Calculated properties

1. Na3TaNb2O9 (space group P-3m1), +1% biaxial strain parallel to (0001): SevenNet-l3i5 (machine-learned potential) V/N 12.9 Å³ per atom
2. B2NP (space group P-6m2): rev-vdW-DF2 V/N 12.2 Å³ per atom
3. TaNbMoP3 (space group P3m1), +2% biaxial strain parallel to (0001): PET-MAD-S 1.6 (machine-learned potential) V/N 15.8 Å³ per atom
4. ordered Ge0.25Si0.75O2 (space group C2), -2% biaxial strain parallel to (100): DFT (LDA) V/N 13.2 Å³ per atom
5. TaMoIn6 (space group P4/mmm), +1.5% biaxial strain in the (100) plane: DFT-PBE V/N 21.3 Å³ per atom
6. ordered SnS1.5Se0.5 (space group P3m1): r²SCAN+D3(BJ) V/N 23.8 Å³ per atom
7. In5GaN6 (space group P31m): GFN1-xTB (tight binding) V/N 16.5 Å³ per atom
8. NdFeS3 (space group Pm-3m): DFT-PBEsol V/N 18.1 Å³ per atom